DFT results

With DFT-r2SCAN, we obtain for neutral v_Te (site 1 of 2) in Sc8Si3Te4Se (space group R-3m, rhombohedral) (supercell size: 32 atoms, reference: pure elements) a ΔE_f of 3.82 eV.